r2SCAN gives Ca2Nb2SnGe in Cmcm, #63 a density of states within about 0.4 eV of the Fermi level of 0.610 states/eV per atom.